Computed values

Compound & Symmetry & Case & Theory & Remark & Result \\
\hline
orthorhombic In3BP4 & Amm2, orthorhombic & - & PBEsol & doubtful: the gap is so narrow that the bands may be crossed or inverted & calculated VBM–CBM gap 0.1 eV \\
In3GaTeSe2S & P2/m & +2.25% shear strain between [100] and [010] & M06-SX & - & calculated minimum direct energy gap 1.330 eV \\
Co2Pd6Ni & Fmmm & +1.5% biaxial strain in the (001) plane & r2SCAN & - & calculated VBM–CBM gap 0.0 eV \\
tetragonal B5PAs2Sb2 & I-4m2, tetragonal & - & rSCAN & - & average volume per atom 15 Å3/atom \\